Simulation summary

Ba4PoSeI2 (P2/m) / r²SCAN+rVV10 / DOS(E_F) (with SOC): 0.48 per eV per atom
Co1 Se3 Sn1 (P2_1/m, no. 11) / r²SCAN+rVV10 / DOS(E_F) (with SOC): 0.33 per eV per atom
LiSnN (C2/m) / r²SCAN+rVV10 / DOS(E_F) (with SOC): 0.03 per eV per atom
Sb3 Sr4 (I-43d, no. 220) / r²SCAN+rVV10 / DOS(E_F) (with SOC): 0.61 per eV per atom
CaMgPt2Ga2 (P-3m1) / r²SCAN / DOS(E_F) (with SOC): 0.41 per eV per atom
ReCl5 (P21/c) / r²SCAN+rVV10 / DOS(E_F) (with SOC): 0.45 per eV per atom
Pt1 Si2 Ti2 (P4/mbm, no. 127) / r²SCAN / DOS(E_F) (with SOC): 0.60 per eV per atom / E_coh (SOC): 5.68 eV per atom
Au1 Cu1 La1 Sn2 (P4/nmm, no. 129) / r²SCAN / DOS(E_F) (with SOC): 0.37 per eV per atom
B1 Ta1 V2 (Cmcm, no. 63) / r²SCAN / DOS(E_F) (with SOC): 0.68 per eV per atom / E_coh (SOC): 6.23 eV per atom
Sc1 Sn2 Zr3 (P-4m2, no. 115) / r²SCAN / DOS(E_F) (with SOC): 0.50 per eV per atom
Pd8 Sb2 Sc1 (C2/m, no. 12) / r²SCAN / DOS(E_F) (with SOC): 0.37 per eV per atom
NdPtSn (P-62m) / r²SCAN / DOS(E_F) (with SOC): 0.28 per eV per atom
MnIrO4 (Cmmm) / r²SCAN+U / DOS(E_F) (with SOC): 0.24 per eV per atom
N1 Pt1 Ta1 V2 (P4/mmm, no. 123) / r²SCAN / DOS(E_F) (with SOC): 0.35 per eV per atom / E_coh (SOC): 6.29 eV per atom
Ag1 Pt7 (Fm-3m, no. 225) / r²SCAN / DOS(E_F) (with SOC): 1.31 per eV per atom
B4 Er1 Re1 (Pbam, no. 55) / r²SCAN / DOS(E_F) (with SOC): 0.24 per eV per atom
Ti6RhSb2 (P-62m) / r²SCAN / DOS(E_F) (with SOC): 0.73 per eV per atom
Hf3MnAl3Ge2 (P-62m) / r²SCAN / DOS(E_F) (with SOC): 0.40 per eV per atom
Pd1 Rh5 Ta6 (Immm, no. 71) / r²SCAN / DOS(E_F) (with SOC): 0.68 per eV per atom
Ge1 Se2 Te3 Y6 (C2/m, no. 12) / r²SCAN+rVV10 / DOS(E_F) (with SOC): 0.38 per eV per atom
Cs3 Te6 Y2 Zr1 (C2/m, no. 12) / r²SCAN+rVV10 / DOS(E_F) (with SOC): 0.12 per eV per atom
O1 Sb1 Sn1 Sr4 (Cmcm, no. 63) / r²SCAN+rVV10 / DOS(E_F) (with SOC): 0.49 per eV per atom
Rh2PdSb (I4/mmm) / r²SCAN / DOS(E_F) (with SOC): 0.89 per eV per atom
Bi2 O8 Pd3 Rh1 (P-1, no. 2) / r²SCAN / DOS(E_F) (with SOC): 0.28 per eV per atom
Hf3Co8Ni (R3m) / r²SCAN / DOS(E_F) (with SOC): 0.82 per eV per atom / E_coh (SOC): 5.19 eV per atom
Au1 Mn1 Zr2 (P4/mmm, no. 123) / r²SCAN / DOS(E_F) (with SOC): 0.62 per eV per atom
Mn1 Pd8 Ta2 (C2/m, no. 12) / r²SCAN / DOS(E_F) (with SOC): 0.54 per eV per atom
LaRhAuSn2 (P4/nmm) / r²SCAN / DOS(E_F) (with SOC): 0.48 per eV per atom
Au2SnBi (R-3m) / r²SCAN / DOS(E_F) (with SOC): 0.44 per eV per atom
Y3IrGa3Sn2 (P-62m) / r²SCAN / DOS(E_F) (with SOC): 0.23 per eV per atom
Ca6Ag5Au (Cmmm) / r²SCAN / DOS(E_F) (with SOC): 0.77 per eV per atom
Ca1 Cu1 Ir1 La1 (Amm2, no. 38) / r²SCAN / DOS(E_F) (with SOC): 0.56 per eV per atom / E_coh (SOC): 4.49 eV per atom